{"compound": "one CH4 molecule on free-standing nanoporous monolayer h-BN (one six-atom ring removed, 6 rim atoms each terminated by one H)", "method": "r²SCAN+rVV10", "zero-point correction to the energy relative to the free gas (at the transition state for passing through) [eV]": 0.124}